First-principles data

According to r²SCAN, Au2ZnSn (P2_1/m) has a real part of the dielectric constant at a wavelength of 633 nm of -26 and an absorptive part ε_2 of the complex permittivity for 633 nm light of 16. At the r²SCAN level, Sc4P3S (Cmmm) shows a real part of the dielectric constant at a wavelength of 633 nm of 8.2 and an absorptive part ε_2 of the complex permittivity for 633 nm light of 7.9.